Computed values

## β-trisilicon tetranitride, interstitial Si (Si_i), M_tot = 1 μ_B at q = +1, M_tot = 0 μ_B at q = 0
HISS + one-dimensional multiphonon theory with HSE06 coupling results
remark: the spin is unsure; other routes probably dominate; depends on where the coupling is taken; such values missed their lab check badly, and real capture can be far faster
direct nonradiative multiphonon electron capture cross section at T = 300 K, initial charge state +1: 5e-21 cm²

## monoclinic hafnium(IV) oxide, substitutional As on the O site (As_O), oxygen site having 3 hafnium neighbours, mean distance 2.08 Å, excess of spin-up over spin-down worth 1 μB at charge +2 and 0 μB at charge +1, charge +1 relaxed to a metastable form
r2SCAN + one-dimensional multiphonon theory with HSE06 coupling results
remark: it has rearranged away from the named sites; one charge is never the lowest (negative U); other routes probably dominate; such values missed their lab check badly, and real capture can be far faster
direct nonradiative multiphonon electron capture cross section at T = 300 K, initial charge state +2: 3.6e-21 cm²

## 4H-SiC (P63mc), F on C's site next to a vacancy of Si, on the hexagonal site of Si and the quasi-cubic site of C, net spin 1 μB at charge +2 and 2 μB at charge +1
r2SCAN + one-dimensional multiphonon theory with HSE06 coupling results
remark: may be a broken-symmetry spin state; such values missed their lab check badly, and real capture can be far faster
hole trapping cross-section at 300 K, direct multiphonon mechanism, trap charge +1 before capture: 7.5e-18 cm²

## gallium mononitride, substitutional Sb on the Ga site (Sb_Ga), M_tot = 0 μ_B at q = +2, M_tot = 1 μ_B at q = +1
r2SCAN + one-dimensional multiphonon theory with HSE06 coupling results
remark: from an extrapolated curve; near or past the s-wave limit, so it only shows fast capture; such values missed their lab check badly, and real capture can be far faster
direct nonradiative multiphonon electron capture cross section at T = 300 K, initial charge state +2: 2.8e-12 cm²